Compound & Space group & Case & Method & Remark & Result \\
\hline
SrCaNi2Al6 & Amm2 & - & r2SCAN meta-GGA & - & calculated band gap 0.00 eV \\
Ag2SiTe3 & Cm & sheared by +6.75% between the [100] and [010] axes & PET-MAD-S 1.6 (machine-learned potential) & - & energy relative to the unstrained cell 2.630 meV/atom; shear stress 0.409 GPa \\
NaSnAs & R-3m & - & TM & doubtful: it includes the strain energy of another functional's geometry & energy of formation -0.28 eV per atom \\
nitronium nitrate (dinitrogen pentoxide) & - & at p = 0.5 GPa & G0W0+BSE & doubtful: the reference from which the result counts may be unsound & binding energy of the lowest direct exciton 1.800 eV \\
CuInSnTeSe3 & P1 & uniaxial strain ε = -1.2% along [010] & HSE06 hybrid DFT & - & calculated band gap 1.23 eV \\
WMoO6 & P4/mmm & - & GGA-PBEsol & - & calculated band gap 0.00 eV \\
Ta2PdSi2 & P4/mbm & - & GGA-PBEsol & - & volume 14.9 Å³ per atom \\
TiTa4Fe5 & P4/mmm & - & GGA-PBEsol & - & volume 13.6 Å³ per atom \\
HfZn3Ga3 & R-3m & under biaxial strain of -0.5% in the (0001) plane & GGA-PBEsol & - & density of states within about 0.2 eV of the Fermi level 0.269 states/eV per atom; energy relative to the unstrained cell 0.613 meV/atom; mean in-plane stress, positive in tension -1.181 GPa \\
Co3Al2 & P4/mmm & - & r2SCAN meta-GGA & - & volume 11.3 Å³ per atom \\
W4MoGe3 & I4/mcm & - & PET-MAD-S 1.6 (machine-learned potential) & - & shear modulus (Hill average) 100.3 GPa; Young's modulus (Hill average) 261.2 GPa; elastic constant C11 385.5 GPa; elastic constant C12 144.8 GPa; elastic constant C13 132.8 GPa; elastic constant C33 383.1 GPa \\
Li2CaGeSe4 & I-42m & - & GGA-PBEsol & without LO-TO splitting & top optical phonon 378 cm⁻¹ \\
Zn3CdHgSeTe4 & Pm & uniaxial strain ε = -1.5% along [010] & Stillinger-Weber (force field) & - & energy relative to the unstrained cell 1.016 meV/atom; uniaxial stress, positive in tension -0.730 GPa \\
MnFe2PtNi2 & C2/m & - & GGA-PBEsol & - & energy of formation -0.06 eV per atom \\
C17H15NO4 & P1 & - & r2SCAN+D3(BJ)-ATM & - & energy of formation -0.16 eV per atom \\
MgHg3Se3Te & P3m1 & - & r2SCAN meta-GGA & without LO-TO splitting & top optical phonon 276 cm⁻¹ \\